- triclinic Sr(OH)Cl·4H₂O in P1̄: r²SCAN+rVV10 hole density of states mass 16 m_e, effective density of valence states at 300 K 1.7e+21 per cm³, distance to the next valence band 0.01 eV
- monoclinic Ge₃As₂P in C2/m: r²SCAN+rVV10 hole density of states mass 0.87 m_e, effective density of valence states at 300 K 2.1e+19 per cm³, distance to the next valence band 0.48 eV
- triclinic BaAg₂RuBr₈ in P1̄: r²SCAN+rVV10 hole density of states mass 3.9 m_e, effective density of valence states at 300 K 1.9e+20 per cm³, distance to the next valence band of its spin 0.01 eV
- gibbsite Al(OH)₃: r²SCAN+rVV10 hole density of states mass 13 m_e, effective density of valence states at 300 K 1.2e+21 per cm³, distance to the next valence band 0.00 eV
- orthorhombic ScSeCl in Pmmn: r²SCAN+rVV10 hole density of states mass 1.4 m_e, effective density of valence states at 300 K 4.4e+19 per cm³, distance to the next valence band 0.44 eV
- monoclinic C₈H₆Cd₂I₄N₄ in P2₁/c: r²SCAN+rVV10 hole density of states mass 8.5 m_e, effective density of valence states at 300 K 6.2e+20 per cm³, distance to the next valence band 0.00 eV
- monoclinic YSbSe₃ in P2₁/m: r²SCAN+rVV10 hole density of states mass 0.99 m_e, effective density of valence states at 300 K 2.5e+19 per cm³, distance to the next valence band 0.36 eV
- Gd[B(OH)4](SO4)·2H2O in P21/m: r²SCAN+rVV10 hole density of states mass 10 m_e, effective density of valence states at 300 K 8.1e+20 per cm³, distance to the next valence band of its spin 0.00 eV, distance to the valence top of the other spin 0.02 eV
- orthorhombic LuTeBr in Pmmn: r²SCAN+rVV10 hole density of states mass 0.96 m_e, effective density of valence states at 300 K 2.4e+19 per cm³, distance to the next valence band 0.63 eV
- monoclinic GaAl₂Te₃ in C2/m: r²SCAN+rVV10 hole density of states mass 1.4 m_e, effective density of valence states at 300 K 4.1e+19 per cm³, distance to the next valence band 0.04 eV
- orthorhombic AsO₂ in Pnma: r²SCAN+rVV10 hole density of states mass 9.2 m_e, effective density of valence states at 300 K 7e+20 per cm³, distance to the next valence band 0.00 eV
- monoclinic LiYI₄ in P2/m: r²SCAN+rVV10 hole density of states mass 2.6 m_e, effective density of valence states at 300 K 1.1e+20 per cm³, distance to the next valence band 0.01 eV
- Cd(O2)Cl2 in C2/m: r²SCAN+rVV10 hole density of states mass 15 m_e, effective density of valence states at 300 K 1.5e+21 per cm³, distance to the next valence band of its spin 0.01 eV
- Pb2HgO2BrCl in Cm: DFT (r2SCAN) hole density of states mass 1.1 m_e, effective density of valence states at 300 K 2.8e+19 per cm³, distance to the next valence band 0.61 eV
- triclinic C₄H₆Ag₂F₆O₇S₂ in P1̄: r²SCAN+rVV10 hole density of states mass 10 m_e, effective density of valence states at 300 K 8.3e+20 per cm³, distance to the next valence band 0.05 eV
- monoclinic PuSnCl₅ in P2₁/m: r²SCAN+rVV10 hole density of states mass 11 m_e, effective density of valence states at 300 K 8.9e+20 per cm³, distance to the next valence band of its spin 0.00 eV, distance to the valence top of the other spin 1.06 eV
- orthorhombic Tl₃CuO₂ in Pnnm: r²SCAN+rVV10 hole density of states mass 0.65 m_e, effective density of valence states at 300 K 1.3e+19 per cm³, distance to the next valence band 0.28 eV
- triclinic C₂₄H₂₆N₂O₁₄Zn₂ in P1̄: r²SCAN+rVV10 hole density of states mass 10 m_e, effective density of valence states at 300 K 8e+20 per cm³, distance to the next valence band 0.93 eV
- monoclinic C₁₂H₁₄CaN₈ in P2₁/c: r²SCAN+rVV10 hole density of states mass 5.7 m_e, effective density of valence states at 300 K 3.4e+20 per cm³, distance to the next valence band 0.00 eV
- orthorhombic AlHSe in Pnnm: r²SCAN+rVV10 hole density of states mass 1.9 m_e, effective density of valence states at 300 K 6.5e+19 per cm³, distance to the next valence band 0.20 eV
- β′-As2Te3 in P21/m: r²SCAN+rVV10 hole density of states mass 0.96 m_e, effective density of valence states at 300 K 2.4e+19 per cm³, distance to the next valence band 0.00 eV
- monoclinic C₂H₅ClN₆PbS in P2₁/c: r²SCAN+rVV10 hole density of states mass 4.5 m_e, effective density of valence states at 300 K 2.4e+20 per cm³, distance to the next valence band 0.00 eV
- triclinic CrSn₂F₆ in P1̄: r²SCAN+U+rVV10 hole density of states mass 8.2 m_e, effective density of valence states at 300 K 5.9e+20 per cm³, distance to the next valence band of its spin 0.04 eV
- triclinic C₁₈H₁₈Bi₂Br₆S₄ in P1̄: r²SCAN+rVV10 hole density of states mass 8.0 m_e, effective density of valence states at 300 K 5.7e+20 per cm³, distance to the next valence band 0.35 eV
- monoclinic Ag₃Br₂Cl₄ in C2/m: r²SCAN+rVV10 hole density of states mass 1.8 m_e, effective density of valence states at 300 K 6.1e+19 per cm³, distance to the next valence band of its spin 0.01 eV
- monoclinic Tl₂Sr(SeO₃)₂ in C2/m: r²SCAN+rVV10 hole density of states mass 2.2 m_e, effective density of valence states at 300 K 8e+19 per cm³, distance to the next valence band 0.28 eV
- C3H5N4NaO6 in P21/c: r²SCAN+rVV10 hole density of states mass 6.4 m_e, effective density of valence states at 300 K 4.1e+20 per cm³, distance to the next valence band 0.00 eV
- orthorhombic GaSF in Pnnm: r²SCAN+rVV10 hole density of states mass 2.9 m_e, effective density of valence states at 300 K 1.2e+20 per cm³, distance to the next valence band 0.29 eV
- monoclinic Sn(SO₄)₂·2H₂O in P2₁/c: r²SCAN+rVV10 hole density of states mass 6.6 m_e, effective density of valence states at 300 K 4.3e+20 per cm³, distance to the next valence band 0.00 eV
- monoclinic Ag₂HfTe₃ in P2₁/m: r²SCAN+rVV10 hole density of states mass 2.5 m_e, effective density of valence states at 300 K 9.7e+19 per cm³, distance to the next valence band 0.31 eV
- TlGaOS in Pca21: r²SCAN+rVV10 hole density of states mass 2.6 m_e, effective density of valence states at 300 K 1e+20 per cm³, distance to the next valence band 0.51 eV
- triclinic FeSb₂O₃Br₂ in P1̄: r²SCAN+U+rVV10 hole density of states mass 7.7 m_e, effective density of valence states at 300 K 5.3e+20 per cm³, distance to the next valence band of its spin 0.00 eV